compound  case  theory  remark  result
bare AlN(10-10)  ordered monolayer of the thiol C11H25NS (R-SH → RS* + H*, R = 11-aminoundecyl, H* on a surface anion), 4.32 molecules per nm², 2 per cell  rev-vdW-DF2  this kind of calculation missed its lab check; such changes were mostly too negative  WF shift vs. uncoated substrate (flat-band vacuum-level step) -0.59 eV
pristine RuAl(110)  ordered monolayer of the thiol C6H6S (R-SH → RS* + ½ H2, R = phenyl), packing density 3.99 molecules/nm², 2 per supercell  rev-vdW-DF2  this kind of calculation missed its lab check; r2SCAN+rVV10's magnetism here may be an artefact; such changes were mostly too negative; a ring has leant over, and binds through its carbons  change in work function after coating (Δφ) -1.63 eV